Simulation summary

Task: estimate the HSE06-D3(BJ)//r2SCAN+rVV10 result for the reaction O-GaEt2* + NH2 → O-GaEt(CH2CH2)* + NH3 (hydrogen abstraction by a radical; following O-H* + GaEt3 → O-GaEt2* + C2H6; the grafted Ga is bonded to one O and one OH of the surface) on α-cristobalite SiO2(101) slab with 4.9 single Si–OH groups per square nanometer of surface (in-plane supercell area of 1.63 nm²).
Answer: slab LUMO energy relative to vacuum after the reaction step (any gaseous product removed) -1.62 eV